DFT results

Bi₂SiO₅ [C2/c]
functional: r²SCAN
formation energy from the elements: -1.9 eV atom⁻¹